Computed values

1. MgAu2Al [P4/mmm]: optB86b-vdW (remark: doubtful: it includes the strain energy of another functional's geometry) formation energy per atom -0.49 eV per atom
2. Na2CuPS4 [I-4]: LDA (remark: doubtful: it relaxed to a cell whose proportions differ from the given one's by over 8%) formation energy per atom -0.80 eV per atom
3. CsRb2InI6 [R3]: PBEsol formation energy per atom -1.26 eV per atom
4. ordered Hg0.4Mg0.6S [R3m]: PBEsol formation energy per atom -0.93 eV per atom
5. WTiV2C4 [Pmm2]: SevenNet-0 (machine-learned potential) formation energy per atom -0.38 eV per atom
6. BeAg2I3Br [Cm]: LDA (remark: doubtful: it includes the strain energy of another functional's geometry) formation energy per atom -0.66 eV per atom
7. YAlN2 [P3m1]: vdW-DF2 formation energy per atom -1.62 eV per atom
8. NaSrIrH6 [P3m1]: TM formation energy per atom -0.48 eV per atom
9. ZnSiAs2 [Pna21]: r2SCAN+D3(BJ) (remark: doubtful: it includes the strain energy of another functional's geometry) formation energy per atom -0.26 eV per atom; vs observed: ZnSiAs2 (I-42d): formation enthalpy = -92.9 kJ/mol, or -0.241 eV/atom
10. Au3ZnAl2 [P4/mmm]: HSE06 formation energy per atom -0.28 eV per atom
11. VTiSi [P4/nmm]: PBEsol formation energy per atom -0.44 eV per atom
12. MoRuAu [I4mm]: PBEsol formation energy per atom 0.22 eV per atom
13. Ca2Mn2Ge2C [C2/m]: PET-OMat-S (machine-learned potential) formation energy per atom -0.35 eV per atom
14. CaAgAs [I4/mmm]: r2SCAN formation energy per atom -0.73 eV per atom
15. AlNO4 [P21]: PBEsol formation energy per atom -1.08 eV per atom
16. YAgS2 [C2/m]: WC (remark: doubtful: it includes the strain energy of another functional's geometry) formation energy per atom -1.37 eV per atom
17. MnIn2S2Se2 [P1]: PBEsol formation energy per atom -0.49 eV per atom
18. Ga4AlAs5 [R3m]: r2SCAN formation energy per atom -0.49 eV per atom
19. BaIn5 [P6/mmm]: PET-OMat-S (machine-learned potential) formation energy per atom -0.27 eV per atom
20. CoSn [P63/mmc]: LAK formation energy per atom 0.43 eV per atom; vs observed: CoSn (P6/mmm): formation enthalpy = -7 kcal/mol, or -0.152 eV/atom (298 K)
21. TaWS2Te2 [P3m1]: LDA (remark: doubtful: it includes the strain energy of another functional's geometry) formation energy per atom -0.61 eV per atom
22. Hf2CrMn2Fe [C2/m]: rVV10 (remark: doubtful: it includes the strain energy of another functional's geometry) formation energy per atom -0.24 eV per atom
23. HfRuCoGa [F-43m]: RPA@r2SCAN formation energy per atom -0.57 eV per atom
24. TaMoN2 [P-6]: PBEsol formation energy per atom -0.90 eV per atom